Computed values

Ti at an Al site of the [-111] Σ7 (321) symmetric tilt grain boundary in NiAl with the CsCl structure, substituting for Al 1.1 Å from the boundary plane, one solute atom per 0.92 nm²
functional: r2SCAN
remark: not checked against measurements
solute segregation energy, referenced to a substitutional site in bulk NiAl (negative values favour segregation): -0.29 eV